A Bi-on-Sb substitution (next to 2 Nb and 8 Ti) in Ti8Nb2CrSb5 (C2) (1 of 10 replaced) was studied in OFR2 (remark: doubtful: it includes the strain energy of another functional's geometry), where its substitution energy equals 1.0 eV. A Sb-on-Pb substitution (site 7 of 9) in Pb5Ge3O11 (lead germanate) (P3) (1 of 15 replaced) was studied in WC (remark: doubtful: it includes the strain energy of another functional's geometry), where its substitution energy equals 1.8 eV. P substituting for N (next to 1 Li, 1 Nb and 4 Sc) in LiSc2NbN4 (Fmm2) (1 in 16) was studied in MACE-MPA-0 (machine-learned potential), where its substitution energy equals 3.0 eV. A Br-on-I substitution in Li3ClI2 (Imm2) (1 of 10 replaced) was studied in MACE-MPA-0 (machine-learned potential), where its substitution energy equals -0.7 eV. Within DFT (r2SCAN), S substituting for As in In3AlAs4 (I-42m) (1 in 16) is found to have a substitution energy of 0.2 eV. Within rVV10, a Pt-on-W substitution (next to 6 Se) in W3MoSe3Te5 (P3m1) (1 of 9 replaced) (remark: doubtful) is found to have a substitution energy of 2.1 eV. A Fe-on-Co substitution in Ta4RhCo (P4/mcc) (1 of 4 replaced) was studied in PET-OMat-S (machine-learned potential), where its substitution energy equals 0.3 eV. A Se-on-Sb substitution (site 2 of 8) in ordered Ga0.625Al0.375Sb (Cm) (1 of 24 replaced) was studied in DFT (PBEsol) (remark: doubtful), where its substitution energy equals -0.1 eV.